Computed values

ZrO2:Ge (Pca2₁, Ge on 6.25% of cation sites) ((111) thin film, in-plane biaxial strain -2%, one Zr30Ge2O64 quasirandom supercell, homogeneous ferroelectric switching along the polar/spacer layer-exchange path) was studied in PBEsol (remark: not checked against measurements; probably an upper bound), where its ferroelectric switching barrier equals 7.6 meV per formula unit.